Calculated properties

formula	system	theory	remark	result
clean RuO2(110) surface	ordered monolayer of the sulfonic acid C4H10O3S (R-SO3H → RSO3* + H*, R = butyl, H* on a surface anion), 5.1 molecules per nm², 2 per cell	BEEF-vdW on rev-vdW-DF2 geometries	this kind of calculation missed its lab check; r2SCAN+rVV10's magnetism here may be an artefact; such changes were mostly too negative; not every molecule is bonded to the surface; without spin, though the layer may be magnetic	change in work function on coating 0.42 eV
hydroxylated α-phase Al2O3 (1-102) bearing 4.1/nm² terminal OH and 4.1/nm² bridging OH	ordered monolayer of the aminosilane C12H29NSi (O-H* + R-SiMe2(NMe2) → O-SiMe2R* + HNMe2, R = octyl), 2.05 molecules per nm², 1 per cell	optB88-vdW on rev-vdW-DF2 geometries	this kind of calculation missed its lab check; such changes were mostly too negative	change in work function on coating (the step in the vacuum level, with no band bending) 0.20 eV
uncovered (10-10) surface of hexagonal wurtzite-type ZnO	ordered monolayer of the sulfonic acid C8H18O3S (R-SO3H → RSO3* + H*, R = octyl, H* on a surface anion), 2.39 molecules per nm², 2 per cell	BEEF-vdW on rev-vdW-DF2 geometries	this kind of calculation missed its lab check; such changes were mostly too negative	change in work function on coating (the step in the vacuum level, with no band bending) 0.34 eV
bare rutile TiO2(110)	ordered monolayer of the phosphonic acid C6H6F9O3P (R-PO(OH)2 → RPO3H* + H*, R = 1H,1H,2H,2H-perfluorohexyl, H* on a surface anion), 3.49 molecules per nm², 2 per cell	optB88-vdW on rev-vdW-DF2 geometries	this kind of calculation missed its lab check; sensitive to the slab's thickness; such changes were mostly too negative; protons moved, so the layer isn't quite the equation's product	change in work function on coating (the step in the vacuum level, with no band bending) 0.11 eV
bare tetragonal SrTiO3(001), SrO-ended	ordered monolayer of the carboxylic acid C11H5F17O2 (R-COOH → RCOO* + H*, R = 1H,1H,2H,2H-perfluorodecyl, H* on a surface anion), 1.65 molecules per nm², 1 per cell	BEEF-vdW on rev-vdW-DF2 geometries	this kind of calculation missed its lab check; such changes were mostly too negative	change in work function on coating (the step in the vacuum level, with no band bending) 1.26 eV
clean AlN(10-10) surface	ordered monolayer of the phosphonic acid C12H24F3O3P (R-PO(OH)2 → RPO3H* + H*, R = 12,12,12-trifluorododecyl, H* on a surface anion), 4.32 molecules per nm², 2 per cell	optB88-vdW on rev-vdW-DF2 geometries	this kind of calculation missed its lab check; such changes were mostly too negative; protons moved, so the layer isn't quite the equation's product; the molecules pull a cation off the surface, and may etch it	change in work function on coating (the step in the vacuum level, with no band bending) 0.60 eV
Al(111) (clean surface)	ordered monolayer of the carboxylic acid C7HF5O2 (R-COOH → RCOO* + ½ H2, R = pentafluorophenyl), 4.15 molecules per nm², 2 per cell	rev-vdW-DF2	this kind of calculation missed its lab check; such changes were mostly too negative; a thicker slab binds a little more weakly	change in work function on coating 0.23 eV
Si(111), with one H on each top Si atom	ordered monolayer of the alkene C9H10 (Si-H* + R-CH=CH2 → Si-CH2CH2R*, R = benzyl), 5.21 molecules per nm², 2 per cell	r²SCAN+rVV10 on rev-vdW-DF2 geometries	this kind of calculation missed its lab check; such changes were mostly too negative	change in work function on coating (the step in the vacuum level, with no band bending) -0.75 eV